formula & symmetry & case & theory & remark & result \\
\hline
Sr₂AgZn & Fm3̄m & - & DFT (LDA) & without LO-TO splitting & maximum zone-center phonon frequency (no LO-TO splitting) 130 1/cm \\
MoHf₂S₆ & R3̄ & - & rVV10+SOC & - & average DOS within approximately ±0.2 eV of the Fermi level 0.399 states/eV per atom; largest local magnetic moment (spin contribution) 1.498 Bohr magnetons; largest orbital moment magnitude on any atom 0.057 Bohr magnetons \\
NbW & Cmmm & - & DFT-r2SCAN & without LO-TO splitting & maximum zone-center phonon frequency (no LO-TO splitting) 231 1/cm \\
NaGdSe₂ & R3̄m & - & DFT-r2SCAN & - & volume per atom 26.1 A^3/atom \\
AgZnAsO4 & I-4 & - & HSE06+BSE & - & exciton binding energy (lowest direct state) 0.575 eV; energy of the lowest optically active exciton 2.747 eV; index of refraction at 589 nm (excitons included) 1.915 \\
LiNbOsSn & F4̄3m & - & DFT-HSE06 & - & volume per atom 15.6 A^3/atom \\
ZrSn₂O₆ & P3̄1m & - & DFT-PBEsol & without LO-TO splitting & maximum zone-center phonon frequency (no LO-TO splitting) 697 1/cm \\
ScPdAs & Pnma & - & PET-OMat-S (machine-learned potential) & - & incompressibility 119 GPa \\
SrCaRhGa & R3m & - & optB86b-vdW & - & average DOS within approximately ±0.2 eV of the Fermi level 0.722 states/eV per atom; mean Fermi velocity ⟨v_F⟩ 4.351 10⁵ m/s \\
CrAlGa3 & R-3m & - & WC & doubtful & average DOS within approximately ±0.4 eV of the Fermi level 0.226 states/eV per atom \\
Zr3HfTi2Ge2Si & Amm2 & - & r²SCAN+SOC & - & volume per atom 18.5 A^3/atom \\
Be3Cd2Zn2S7 & R3m & - & PET-OMAD-S (machine-learned potential) & - & lowest zone-center optical phonon frequency (negative if imaginary) 30.75 1/cm; directionally averaged lattice thermal conductivity κ_L at 300 K 9.924 W/m-K; in-plane (⊥ c) lattice thermal conductivity at 300 K 11.43 W/m-K; lattice thermal conductivity κ_L along c at 300 K 6.907 W/m-K; average κ_L at 300 K (isotopically pure) 10.33 W/m-K \\
ZrPt3Si2 & P6/mmm & - & PET-OMat-S (machine-learned potential) & - & Hill shear modulus 41.98 GPa; Hill-averaged Young's modulus 117.1 GPa; C11 241.3 GPa; C12 148.0 GPa; C13 147.1 GPa; C33 324.4 GPa \\
TeSe₂ & C2/m & biaxially strained by -1.5% in the (100) plane & DFT (LDA) & - & volume per atom 30.7 A^3/atom \\
ScCu₄Cd & F4̄3m & biaxially strained by -2.4% in the (110) plane & optPBE-vdW & - & average DOS within approximately ±0.2 eV of the Fermi level 0.497 states/eV per atom; strain energy 11.14 meV atom⁻¹; mean in-plane stress (negative in compression) -5.015 GPa \\
KNaPb2Br6 & R3 & +0.8% uniaxial strain along [1-100] & r²SCAN+rVV10 & - & volume per atom 35.1 A^3/atom \\
Nb₂ZnC & P6₃/mmc & biaxially strained by +2% in the (101̄0) plane, cell otherwise fixed & r²SCAN+rVV10 & - & average DOS within approximately ±0.2 eV of the Fermi level 0.345 states/eV per atom; strain energy 13.44 meV atom⁻¹; mean in-plane stress (negative in compression) 7.214 GPa \\
ordered GaTe₀.₅S₀.₅ & P6₃mc & 4 GPa & DFT (LDA) & - & lowest zone-center optical phonon frequency (negative if imaginary) 29.72 1/cm \\
PtIn2 & Fm-3m & +2.4% biaxial strain in the (111) plane & DFT-PBEsol & doubtful & strain energy 10.07 meV atom⁻¹ \\
NbRuIrCo & Pmmm & biaxially strained by +0.8% in the (001) plane & DFT-r2SCAN & - & average DOS within approximately ±0.2 eV of the Fermi level 0.775 states/eV per atom; mean Fermi velocity ⟨v_F⟩ 4.259 10⁵ m/s; strain energy 2.595 meV atom⁻¹; mean in-plane stress (negative in compression) 3.625 GPa \\
VPt3 & Pm-3m & -1.5% uniaxial strain along [001] & GAM & doubtful & mean Fermi velocity ⟨v_F⟩ 2.209 10⁵ m/s \\
HfTaAl2 & Cmmm & - & SevenNet-0 (machine-learned potential) & doubtful: it relaxed to a cell whose proportions differ from the given one's by over 8% & Hill shear modulus 21.66 GPa; Hill-averaged Young's modulus 61.63 GPa; isotropic Poisson ratio (VRH) 0.423; longitudinal sound speed in the polycrystalline material 4.083 km s⁻¹; transverse wave speed c_T in a polycrystalline solid 1.492 km s⁻¹; θ_D^el 193.8 K \\
ordered KBr₀.₂₅Cl₀.₇₅ & Imm2 & - & PET-OMAD-S+D3(BJ) (machine-learned potential) & - & formation energy from the elements -1.99 eV atom⁻¹ \\
BiTeF & P6₃mc & - & PBEsol+SOC & - & volume per atom 26.7 A^3/atom \\
InGa₂Al₃As₆ & Pmm2 & - & PET-OMAD-S (machine-learned potential) & - & volume per atom 23.7 A^3/atom \\
FrLuTe₂ & P6₃/mmc & - & HISS & - & calculated smallest valence-to-conduction band gap at the same k-point 2.646 eV; harmonic mean of the directional hole effective masses 0.407 m₀; Hill shear modulus 18.16 GPa; Hill-averaged Young's modulus 45.47 GPa; C11 52.03 GPa; C12 18.45 GPa \\
HfV2S4Se2 & P-3m1 & - & LDA (VWN) & - & calculated energy gap 0.00 eV \\
Pb₇HgTe₈ & Pmmm & - & TASK & - & calculated energy gap 0.44 eV \\
IrRhZn₄Si₂ & P6̄m2 & - & DFT-PBEsol & without LO-TO splitting & maximum zone-center phonon frequency (no LO-TO splitting) 412 1/cm \\
HfTi₂Ga₃ & P3̄m1 & - & DFT-PBEsol & - & incompressibility 117 GPa \\
MgCuLa & P6̄2m & - & DFT-PBEsol & - & formation energy from the elements 0.06 eV atom⁻¹ \\
TiN & - & biaxially strained by -1% in the (111) plane & GFN1-xTB (tight binding) & - & strain energy 1.932 meV atom⁻¹; mean in-plane stress (negative in compression) -4.001 GPa \\